Calculated properties

r2SCAN+rVV10 predicts that Ru_Mg in magnesium cadmium telluride Mg3CdTe4 (P-43m) (ordered alloy) (remark: the spin is unsure) has a unpaired electrons (charge +2) of 0.0, a unpaired electrons (charge +1) of 1, a unpaired electrons (charge -1) of 3, a local moment on the Ru atom (charge +1, in its PAW sphere) of 0.72 μB and a local moment on the Ru atom (charge -1, in its PAW sphere) of 2.25 μB. DFT-r2SCAN predicts that interstitial Pt in tetragonal BaTiO3 (P4mm) (remark: the perfect host is probably unstable at 0 K; the spin is unsure; a lower state may be missing) has a unpaired electrons (charge +4) of 2, a unpaired electrons (charge +3) of 1, a unpaired electrons (charge +2) of 0.0, a local moment on the Pt atom (charge +4, in its PAW sphere) of 0.57 μB and a local moment on the Pt atom (charge +3, in its PAW sphere) of 0.38 μB.